Simulation summary

Compound; Space group; Case; Method; Remark; Result; experiment
Zr3TaC2N2; R-3m; -; PET-OMat-S (machine-learned potential); -; frequency of the lowest Γ-point optical mode (negative values denote imaginary frequencies) 105.9 cm⁻¹; -
ThSrF₆; R-3, no. 148; -; PET-MAD-S 1.6 (machine-learned potential); -; frequency of the lowest Γ-point optical mode (negative values denote imaginary frequencies) 27.04 cm⁻¹; -
RhW₂; Fd-3m, no. 227; -; GGA-PBEsol; -; frequency of the lowest Γ-point optical mode (negative values denote imaginary frequencies) 45.12 cm⁻¹; -
Ga3BP4; P-4m2; -; HSE; -; frequency of the lowest Γ-point optical mode (negative values denote imaginary frequencies) 94.14 cm⁻¹; -
Ga₂IrSc; Cmcm, no. 63; under uniaxial strain of -3% in the [010] direction; PET-OMat-S (machine-learned potential); -; frequency of the lowest Γ-point optical mode (negative values denote imaginary frequencies) 79.33 cm⁻¹; -
SnNi₃; P6₃/mmc, no. 194; -; SevenNet-l3i5 (machine-learned potential); -; frequency of the lowest Γ-point optical mode (negative values denote imaginary frequencies) 82.53 cm⁻¹; -
ZrHfCS; R3m, no. 160; -; GGA-PBEsol; -; frequency of the lowest Γ-point optical mode (negative values denote imaginary frequencies) 164.7 cm⁻¹; -
GaZn₂PN₄; I-4, no. 82; -; optPBE-vdW; -; frequency of the lowest Γ-point optical mode (negative values denote imaginary frequencies) 167.4 cm⁻¹; -
Al₂Ga₂Sc₃N₇; R-3m, no. 166; -; GGA-PBEsol; -; frequency of the lowest Γ-point optical mode (negative values denote imaginary frequencies) 82.88 cm⁻¹; -
ordered CdS₀.₂Se₀.₆Te₀.₂; R3m, no. 160; +2.4% strain along the [11-20] axis, no transverse cell relaxation; PET-MAD-S 1.6 (machine-learned potential); -; frequency of the lowest Γ-point optical mode (negative values denote imaginary frequencies) 21.93 cm⁻¹; -
CuSiO3; Pmma; -; rVV10; not the ground state; frequency of the lowest Γ-point optical mode (negative values denote imaginary frequencies) 48.24 cm⁻¹; -
Ir₂ZrCa; P4/mmm, no. 123; -; SevenNet-l3i5 (machine-learned potential); -; frequency of the lowest Γ-point optical mode (negative values denote imaginary frequencies) 75.29 cm⁻¹; -
Rb2PdH6; Fm-3m; at 3 GPa; GGA-PBEsol; -; "frequency of the lowest Γ-point optical mode (negative values denote imaginary frequencies) 91.62 cm⁻¹; average ε∞ 3.098; directionally averaged long-wavelength refractive index 1.760; birefringence n∥ − n⊥ relative to the optic axis 0.000"; -
CaC2-type BaO₂; -; under uniaxial strain of +1.5% in the [001] direction; r2SCAN+D3(BJ)-ATM; -; "frequency of the lowest Γ-point optical mode (negative values denote imaginary frequencies) 162.4 cm⁻¹; average ε∞ 3.340; directionally averaged long-wavelength refractive index 1.828; birefringence n∥ − n⊥ relative to the optic axis 0.051"; unstrained BaO2 (I4/mmm): refractive index = 1.85 (at 589 nm, greatest principal value)
AlCo₇; Fm-3m, no. 225; under uniaxial strain of -1.5% in the [001] direction; r²SCAN; -; frequency of the lowest Γ-point optical mode (negative values denote imaginary frequencies) 129.8 cm⁻¹; -
OsRbCsO₂F₄; Cm, no. 8; -3% isotropic strain within the (001) plane; r²SCAN; -; "frequency of the lowest Γ-point optical mode (negative values denote imaginary frequencies) 56.72 cm⁻¹; average ε∞ 2.617; directionally averaged long-wavelength refractive index 1.618"; -